Calculated properties

formula & symmetry & system & functional & QTAIM charge of the Mo atom with the defect in the +2 charge state [e] & QTAIM charge of the Mo atom with the defect in the +1 charge state [e] & QTAIM charge of the Mo atom with the defect in the -1 charge state [e] \\
\hline
Mg3CdTe4 & P-43m & Mo on Cd's site, an ordered alloy & r2SCAN+rVV10 & 0.96 & 0.93 & 0.53 \\